Simulation summary

Crystal	Symmetry	Case	Method	Remark	Result
monoclinic Mg7In	C2/m, no. 12	Ag dopant on an In site, 1 in every 4 substituted	DFT (r2SCAN)	-	near-Fermi-level density of states (DOS, window half-width ≈ 0.4 eV) 0.379 states/eV per atom
CoPd3Si4	Pm	Al substituting for Co, 1 in 4	r2SCAN+rVV10	-	near-Fermi-level density of states (DOS, window half-width ≈ 0.4 eV) 0.280 states/eV per atom
rhombohedral Mg4PtSn	R-3m, no. 166	In dopant on a Mg site (10-fold site), 2.08% In substitution	DFT (r2SCAN)	doubtful: the k-mesh, or the interpolation on it, may be too coarse	near-Fermi-level density of states (DOS, window half-width ≈ 0.4 eV) 0.370 states/eV per atom
orthorhombic SrCaGaSi	Amm2, no. 38	neutral Sr monovacancy, supercell of 28 atoms	HISS	-	near-Fermi-level density of states (DOS, window half-width ≈ 0.4 eV) 0.298 states/eV per atom
tetragonal Mn2CoRh5Al8	I4/mmm, no. 139	-	DFT-PBEsol	-	near-Fermi-level density of states (DOS, window half-width ≈ 0.4 eV) 0.456 states/eV per atom; spin polarisation near the Fermi level -38.36 %; largest local magnetic moment (spin contribution) 1.721 μ_B; mixing energy relative to MnCo3Al4 and MnRh3Al4 in the P4/mmm structure 10.04 meV/atom
Hf3P	I-4	Ti substituting for Hf (14-fold site), 4.17% Ti	DFT-PBEsol	-	near-Fermi-level density of states (DOS, window half-width ≈ 0.4 eV) 0.719 states/eV per atom
tetragonal YPdGa2Al4	P4/mmm, no. 123	-	optB88-vdW	-	near-Fermi-level density of states (DOS, window half-width ≈ 0.4 eV) 0.222 states/eV per atom
orthorhombic In2Al	Fddd, no. 70	-	r2SCAN+rVV10	doubtful	near-Fermi-level density of states (DOS, window half-width ≈ 0.4 eV) 0.381 states/eV per atom
cubic ScRhNi4	F-43m, no. 216	Pt dopant on a Ni site, 1 in every 16 substituted	hybrid DFT (HSE06)	doubtful: the cells may be in different spin or electronic states, so their differences needn't come from the stated change	near-Fermi-level density of states (DOS, window half-width ≈ 0.4 eV) 0.401 states/eV per atom; spin polarisation near the Fermi level -41.19 %; cell spin magnetic moment 13.1 μ_B; largest local magnetic moment (spin contribution) 1.059 μ_B
monoclinic Co13Pd	Cm, no. 8	neutral Co monovacancy (site 1 of 13), supercell of 42 atoms	DFT (r2SCAN)	-	near-Fermi-level density of states (DOS, window half-width ≈ 0.4 eV) 0.842 states/eV per atom; spin polarisation near the Fermi level -69.06 %; cell spin magnetic moment 70 μ_B; largest local magnetic moment (spin contribution) 1.984 μ_B
WMo2VS8	P3m1	neutral S vacancy (site 2 of 8), 36-atom cell	r2SCAN+D3(BJ)	-	near-Fermi-level density of states (DOS, window half-width ≈ 0.4 eV) 0.137 states/eV per atom; spin polarisation near the Fermi level -10.50 %; cell spin magnetic moment 1.113 μ_B; largest local magnetic moment (spin contribution) 0.317 μ_B
tetragonal BaNbNiAs2	I-4m2, no. 119	-	DFT (LDA)	-	near-Fermi-level density of states (DOS, window half-width ≈ 0.4 eV) 0.746 states/eV per atom